First-principles data

[HSE06 hybrid DFT] Li4Sn2Se3STe2 in P1, triclinic: calculated bandgap energy = 2.5 eV